Simulation summary

compound & space group & functional & formation energy [eV/atom] \\
\hline
Cu₂BaO₄ & P4/mnc & r2SCAN+U & -1.37 \\